First-principles data

compound, symmetry, case, theory, cutoff frequency for 50% of the phonon heat transport [cm^-1], cutoff frequency for 90% of the phonon heat transport [cm^-1]
Sm3Cu3Sb4, I-43d, at 600 K, DFT (r2SCAN), 41, 116
Na4GeO4, P-1, at 600 K, DFT (r2SCAN), 62, 178
As1 Cd1 Ge1 P1 Sn1, "P1, #1", T = 300 K, DFT (r2SCAN), 36, 85
spinel MgRh₂O₄, "Fd-3m, #227", T = 600 K, DFT (r2SCAN), 81, 187
Hf1 Mn1 O3, "R-3, #148", T = 300 K, r2SCAN+U, 50, 165
As2 B1 Cs3, "C2/c, #15", T = 300 K, r2SCAN+rVV10, 20, 57
Cr1 Ga1 Se8 V3, "R3m, #160", T = 600 K, DFT (r2SCAN), 40, 76
F4 O1 V2, "C2/c, #15", T = 300 K, r2SCAN+U, 73, 197
MnScInS4, Imma, at 600 K, DFT (r2SCAN), 37, 117
Gd2 O5 Zr1, "Cmcm, #63", T = 600 K, DFT (r2SCAN), 55, 188
Ga1 La3 Ni1 S7, "P6₃, #173", T = 600 K, DFT (r2SCAN), 34, 81
Bi1 Ca1 La1 O6 Sr1, "Pc, #7", T = 300 K, DFT (r2SCAN), 43, 107